Computed values

optB88-vdW//rev-vdW-DF2 gives the reaction SiH3N(CH3)2* → N(CH3)2* + SiH3* on Si-terminated tetragonal MoSi2(112) precovered with 6.5 Br per nm² (1.24 nm² cell) (remark: the same calculation in rev-vdW-DF2 missed its lab check on clean surfaces' barriers; the surface itself rearranges; the layer rearranges into a higher form than its reference, and a lower one may exist; the layer has a lower arrangement that the search missed; the barrier may be too high, as the path starts above the reactants' lowest state) an activation barrier from the adsorbed reactant of 1.81 eV. r²SCAN+rVV10//rev-vdW-DF2 gives dissociation of adsorbed CH$_{3}$CH(CH$_{3}$)NCHCHNC(CH$_{2}$)CH$_{3}$ into CH$_{3}$C(CH$_{2}$)NCHCHNC(CH$_{3}$)CH$_{3}$* and H* on Al-terminated NiAl(100) (remark: the same calculation in rev-vdW-DF2 missed its lab check) an activation barrier from the adsorbed reactant of 0.53 eV and an energy of the transition state relative to the gas-phase reactant of -4.87 eV. RPBE//rev-vdW-DF2 predicts that the reaction Al(N(CH3)2)3Cl* → Al(N(CH3)2)2Cl* + N(CH3)2* on Al/Cu-terminated θ-CuAl2(101) (remark: the surface itself rearranges; the barrier may be too low, as DFT didn't follow the whole path) has an activation barrier from the adsorbed reactant of 0.09 eV. RPBE//rev-vdW-DF2 predicts that the reaction Si(CH3)3* → Si(CH3)2* + CH3* on Al/Cu-terminated η2-CuAl(001) (axes b < c < a) has an activation barrier from the adsorbed reactant of 1.00 eV. optB88-vdW//rev-vdW-DF2 gives the reaction SiH3Cl* → SiH3* + Cl* on Si-terminated NbSi2(10-12) precovered with 7.8 CH3O per nm² (1.53 nm² cell) (remark: the same calculation in rev-vdW-DF2 missed its lab check on clean surfaces' barriers; the surface itself rearranges; an adsorbed state may be short-lived; it may split as it lands; the saddle has no imaginary mode on a rigid slab; the layer rearranges into a higher form than its reference, and a lower one may exist; the barrier may be too low, as DFT didn't follow the whole path) an activation barrier from the adsorbed reactant of 2.01 eV. RPBE//rev-vdW-DF2 gives the reaction Ti(CH3)(NH3)Cp2* → Ti(NH3)Cp2* + CH3* on N/Ti-terminated TiN(100) (remark: only an estimate, as no saddle converged; the top lies below the separated reactants or products) an activation barrier from the adsorbed reactant of 0.55 eV. optB88-vdW//rev-vdW-DF2 predicts that the elementary step RhCl(CO)2* → RhCl(CO)* + CO* on Rh(211) at an H precoverage of 11.2 nm⁻² (1.07 nm² cell) (remark: the same calculation in rev-vdW-DF2 missed its lab check on clean surfaces' barriers; the barrier may be too high, as the path starts above the reactants' lowest state) has an activation barrier from the adsorbed reactant of 0.39 eV and an energy of the transition state less that on the clean surface, both relative to the gas of 0.96 eV. rev-vdW-DF2 predicts that the reaction IrCp(CO)2* → Ir(CO)2* + (Cp)* on Ir(111) precovered with 1.9 (Cp) per nm² (lateral cell area: 1.61 nm²) (remark: this method missed its lab check on clean surfaces' barriers; an adsorbate's ring lies on the surface, and has nearly left its metal; the layer has a lower arrangement that the search missed) has an activation barrier from the adsorbed reactant of 0.60 eV. RPBE//rev-vdW-DF2 predicts that the reaction SiH3N(CH3)2* → N(CH3)2* + SiH3* on Si-terminated CoSi2(111) precovered with 4.0 (Cp) per nm² (lateral cell area: 1.49 nm²) (remark: an adsorbed state may be short-lived; the layer has a lower arrangement that the search missed; the barrier may be too high, as the path starts above the reactants' lowest state; the barrier may be too low, as DFT didn't follow the whole path; the reactant is unbound in this method, so this means little) has an activation barrier from the adsorbed reactant of 2.79 eV. RPBE//rev-vdW-DF2 predicts that TaCl$_{5}$* → TaCl$_{4}$* + Cl* on H-precovered, Al-terminated Al$_{3}$Ta(110) (17.2 H/nm²) (lateral cell area: 1.4 nm²) (remark: the surface itself rearranges; it may split as it lands; the search may have missed a lower arrangement of the layer; may include a further rebuilding of the surface) has an activation barrier from the adsorbed reactant of 0.20 eV. rev-vdW-DF2 gives the reaction SiHCl$_{3}$* → SiHCl$_{2}$* + Cl* on Si-terminated IrSi(011) (axes b < a < c) precovered with 19.1 Ir per nm² (lateral cell area: 1.57 nm²) (remark: this method missed its lab check on clean surfaces' barriers; the surface itself rearranges; it may split as it lands; the saddle is mainly another motion than the bond's breaking) an activation barrier from the adsorbed reactant of 0.22 eV. RPBE//rev-vdW-DF2 predicts that the reaction Ru(Me-amd)2(CO)2* → Ru(Me-amd)(CO)2* + Me-amd* on Ru(10-15) precovered with 5.9 CO per nm² (1.69 nm² cell, Me-amd: N,N'-dimethylacetamidinate) (remark: the reactant is unbound in this method, so this means little) has an activation barrier from the adsorbed reactant of 0.06 eV. optB88-vdW//rev-vdW-DF2 predicts that the reaction TiI4* → TiI3* + I* on Si-terminated C54-TiSi2(111) precovered with 3.7 N(CH3)2 per nm² (1.36 nm² cell) (remark: the same calculation in rev-vdW-DF2 missed its lab check on clean surfaces' barriers; the surface itself rearranges; the layer rearranges into a higher form than its reference, and a lower one may exist) has an activation barrier from the adsorbed reactant of 1.46 eV and an energy of the transition state relative to the gas-phase reactant of 0.45 eV. optB88-vdW//rev-vdW-DF2 gives the reaction Ni(CH2CHCH2)(Cp)* → Ni(Cp)* + CH2CHCH2* on Ni-terminated δ-Ni2Si(100) (axes b < a < c) precovered with 2.9 N(CH3)2 per nm² (lateral cell area: 1.05 nm²) (remark: the same calculation in rev-vdW-DF2 missed its lab check on clean surfaces' barriers; the layer rearranges into a higher form than its reference, and a lower one may exist; an adsorbate's ring lies on the surface, and has nearly left its metal; the surface itself rearranges) an activation barrier from the adsorbed reactant of 0.57 eV. optB88-vdW//rev-vdW-DF2 predicts that Ru(cyclo[C(CH$_{2}$CH$_{2}$)CHCHCHCH])* dissociation on Al/Ru-terminated RuAl(110) (yielding Ru* + cyclo[C(CH$_{2}$CH$_{2}$)CHCHCHCH]*) (remark: the same calculation in rev-vdW-DF2 missed its lab check; the saddle has no imaginary mode on a rigid slab; a much lower path may exist; DFT didn't follow the whole path) has an activation barrier from the adsorbed reactant of 1.33 eV. RPBE//rev-vdW-DF2 gives the reaction Mo((CH3)3CN)2(N(CH3)2)2* → Mo((CH3)3CN)(N(CH3)2)2* + (CH3)3CN* on Mo(110) precovered with 2.3 (CH3)3CN per nm² (lateral cell area: 1.75 nm²) (remark: the reactant is unbound in this method, so this means little) an activation barrier from the adsorbed reactant of 1.38 eV.